formula & space group & case & functional & surface energy per unit area [J/m2] \\
\hline
arsenic(V) fluoride (AsF5) & P6_3/mmc & (10-10) face & r2SCAN+rVV10 & 0.1 \\